With r²SCAN+rVV10, we obtain for CsRbPd2F6 (cesium rubidium palladium fluoride) in Fm-3m a highest magnetic moment on any atom of 1.22 μB, a μ_0M_s of 0.00 T and an energy of the lowest non-ferromagnetic order relative to the ferromagnetic state of -387 meV per magnetic atom.

With DFT (r2SCAN), we obtain for the Hf-Co-Ir-Sn compound Hf3Co2IrSn3 in P-62m a highest magnetic moment on any atom of 1.24 μB, a μ_0M_s of 0.00 T, a magnitude of the spin polarization at the Fermi level of 0.0 % and an energy of the lowest non-ferromagnetic order relative to the ferromagnetic state of -69 meV per magnetic atom.

With r²SCAN+U+rVV10, we obtain for ZnMnGe2O6 in C2/c a highest magnetic moment on any atom of 4.22 μB, a μ_0M_s of 0.00 T and an energy of the lowest non-ferromagnetic order relative to the ferromagnetic state of -14 meV per magnetic atom.

Calculations on Al2VO4 (aluminum vanadium oxide) in Imma with DFT-PBE yield a highest magnetic moment on any atom of 1.96 μB, a μ_0M_s of 0.50 T and an energy of the lowest non-ferromagnetic order relative to the ferromagnetic state of 4 meV per magnetic atom.

Calculations on FeCrS3 in C2/m with DFT (r2SCAN) yield a highest magnetic moment on any atom of 3.35 μB, a μ_0M_s of 0.00 T and an energy of the lowest non-ferromagnetic order relative to the ferromagnetic state of -236 meV per magnetic atom.

With DFT (r2SCAN), we obtain for HfCrSi (hafnium chromium silicide) in Pnma a highest magnetic moment on any atom of 2.52 μB, a μ_0M_s of 0.00 T, a magnitude of the spin polarization at the Fermi level of 0.0 % and an energy of the lowest non-ferromagnetic order relative to the ferromagnetic state of -220 meV per magnetic atom.

With hybrid DFT (HSE06), we obtain for HgPd2F6 (mercury palladium fluoride) in R3 a highest magnetic moment on any atom of 1.42 μB and a μ_0M_s of 0.00 T.

Calculations on Cs3NiO2(O2)2 in P-1 with r²SCAN+U (remark: the magnetic order is undecided) yield a highest magnetic moment on any atom of 0.79 μB, a μ_0M_s of 0.03 T and an energy of the lowest non-ferromagnetic order relative to the ferromagnetic state of -4 meV per magnetic atom.

Calculations on 8H-Ba2CrTaO6 with r²SCAN+U yield a highest magnetic moment on any atom of 2.35 μB, a μ_0M_s of 0.00 T and an energy of the lowest non-ferromagnetic order relative to the ferromagnetic state of -57 meV per magnetic atom.

Calculations on Sr2NiN2 (strontium nickel nitride) in I4/mmm with DFT (r2SCAN) yield a highest magnetic moment on any atom of 1.06 μB, a μ_0M_s of 0.00 T and an energy of the lowest non-ferromagnetic order relative to the ferromagnetic state of -48 meV per magnetic atom.

With DFT (r2SCAN), we obtain for NaNi2FeO6 (sodium nickel iron oxide) in P-1 a highest magnetic moment on any atom of 3.82 μB, a μ_0M_s of 0.00 T and an energy of the lowest non-ferromagnetic order relative to the ferromagnetic state of -4 meV per magnetic atom.

With DFT (r2SCAN), we obtain for LaGd4N5 (lanthanum gadolinium nitride) in R-3m a highest magnetic moment on any atom of 6.93 μB, a μ_0M_s of 2.04 T, a magnitude of the spin polarization at the Fermi level of 100 % and an energy of the lowest non-ferromagnetic order relative to the ferromagnetic state of 1 meV per magnetic atom.